Computed values

formula  space group  case  method  remark  result
HfTiO4  C2/m, No. 12  [010], [001] shear strain component = +2.25%  PBE  doubtful: the cells may differ in a second way, such as a distortion that only some of them made, so their differences needn't come from the stated change  mean nearest-neighbor separation 1.958 Å; minimum first-shell distance around Ti 1.889 Å; maximum first-shell bond length around titanium 2.179 Å
InGa5N6  Cm  -  SevenNet-0 (machine-learned potential)  -  atomic volume 12 A^3/atom
ScGe2SbSe5  P3m1, No. 156  -  LDA  doubtful: it includes the strain energy of another functional's geometry  E_f -0.6 eV per atom
TiMo3Se8  Imm2  -  GFN1-xTB (tight binding)  doubtful: it relaxed to a cell whose proportions differ from the given one's by over 8%  near-Fermi-level density of states (DOS, window half-width ≈ 0.4 eV) 0.492 states/eV per atom